According to PBEsol, the band of the O-H stretch of OH bonded to Hf (the 3rd highest in wavenumber of 3 such; one mode per cell) at the reacting site before the step Hf-O-H* + InMe3 → Hf-O-InMe2* + CH4 (earlier: HfCl4 binds at O-H and loses Cl as HCl, then H2O replaces the grafted group's Cl with OH, releasing HCl (three times)) on α-cristobalite SiO2(101) with 4.9 single silanols per nm² (1.6 nm² cell) (remark: not checked against measurements; rough, from few k-points) has an IIR per cell (in-plane, x + y) of 51 km/mol.